With r2SCAN+rVV10, we obtain for a free-standing h-BN monolayer with one N vacancy and one Ar atom on its surface (the relaxed defect's two sides differ, and one is called the upper, in its physisorption well on the upper side) a calculated electronic bandgap at the Gamma point (periodic sheet, 71 atoms) of 1.53 eV.

Calculations on the complex of one CO₂ molecule with a free-standing hexagonal BN monolayer whose pore (one missing six-atom ring) is lined by 6 H atoms, one per rim atom (chemisorbed) with r2SCAN+rVV10 (remark: bonds of the sheet break open; the molecule pulls one of the sheet's atoms from its place; one such state, which may not be the lowest) yield a calculated electronic bandgap at the Gamma point (periodic sheet, 72 atoms) of 4.46 eV.

Calculations on a free-standing h-BN monolayer with one N vacancy and one O atom on its surface (the relaxed defect's two sides differ, and one is called the upper, where it lands from above) with r2SCAN+rVV10 yield a calculated electronic bandgap at the Gamma point (periodic sheet, 71 atoms) of 1.76 eV.

With HSE06-D3(BJ) on r2SCAN+rVV10 geometries, we obtain for one Se atom on free-standing monolayer h-BN with a divacancy (at its landing site) (remark: bonds of the sheet break open) a calculated electronic bandgap at the Gamma point (periodic sheet, 70 atoms) of 3.52 eV.

Calculations on one N2 molecule on free-standing monolayer 1H-MoS2 with one S vacancy in the upper face (in its physisorption well on the upper side) with r2SCAN+rVV10 yield a calculated electronic bandgap at the Gamma point (periodic sheet, 80 atoms) of 1.25 eV.

With r2SCAN+rVV10, we obtain for one S atom on free-standing monolayer h-BN with a divacancy (at its landing site) (remark: bonds of the sheet break open) a calculated electronic bandgap at the Gamma point (periodic sheet, 70 atoms) of 2.90 eV.

Calculations on unsupported defect-free hexagonal BL SiO₂ carrying a single xenon atom (permeation TS) with HSE06-D3(BJ) on r2SCAN+rVV10 geometries yield a calculated electronic bandgap at the Gamma point (periodic sheet, 84 atoms) of 6.58 eV.

With r2SCAN+rVV10, we obtain for one P atom on free-standing monolayer h-BN with a divacancy (at its landing site) (remark: bonds of the sheet break open) a calculated electronic bandgap at the Gamma point (periodic sheet, 70 atoms) of 1.34 eV.